Crystal & System & Functional & Remark & Outward E$_{kin}$ of Cl after escape (estimate for 4.973 eV recoil) [eV] & Outward E$_{kin}$ of Cl after escape (estimate for 5.577 eV recoil) [eV] \\
\hline
clean Al(110) + 4.4 Cl/nm² & recoil ejection of Cl from the surface, kick along the outward normal to the Cl atom, which has 1 Cl-Al bond to the surface and is outermost, 0.90 nm² cell at 0 K & r²SCAN molecular dynamics & not checked against measurements & 0.04 & 0.95 \\